r2SCAN meta-GGA predicts that rhombohedral platinum aluminum silicide Pt6Al8Si [#148] has a DOS within ~0.4 eV of E_F of 0.170 states/eV per atom, a G_H of 88.12 GPa, a Young's modulus (Voigt–Reuss–Hill average) of 225.9 GPa, an elastic constant C11 of 278.5 GPa, an elastic constant C12 of 125.0 GPa and an elastic constant C13 of 108.3 GPa.
r2SCAN+SOC gives In_Al in monoclinic Pt-Pd-Al compound Pt4Pd3Al [#12] (substituted fraction x = 1/4) a DOS within ~0.4 eV of E_F of 0.930 states/eV per atom.